{"formula": "bare NiSi(010) surface, indexed in Pnma with b as the shortest axis", "case": "(cyclopentadienyl)tris(dimethylamido)hafnium adsorbed, 1.13 nm² cell", "xc": "r²SCAN+rVV10", "remark": "the slab has a lower form", "nearest-neighbour distance from the molecule's N to surface Si [Å]": 1.93, "nearest-neighbour distance from the molecule's N to surface Ni [Å]": 2.08, "maximum Hf-N bond elongation upon adsorption [%]": 10, "Bader charge of the adsorbate [e]": -0.16}
{"formula": "methyl-terminated amorphous SiO2 with residual OH (2.8 Si-CH3 and 1.4 OH per nm²), a model of SiOCH", "case": "N2H4 adsorbed on a full inhibitor layer of acetic acid (bound by AcOH + OH* → C2H3O2* + H2O; 0.7 per nm²), 1.45 nm² cell", "xc": "r²SCAN+rVV10", "remark": "one patch of a glass that a learned potential made; the slab may have a lower form", "nearest-neighbour distance from the molecule's N to surface Si [Å]": 2.00, "nearest-neighbour distance from the molecule's H to surface O [Å]": 1.96, "Bader charge of the adsorbate [e]": 0.04}